Computed values

With MACE-MPA-0 (machine-learned potential), we obtain for the (0 0 1) facet of MgO (8.4 Å thick layer) a specific surface energy of 0.7 J m-2. As measured, it has a surface energy of 1.15 J/m² ((001) face, extrapolated to 0 K).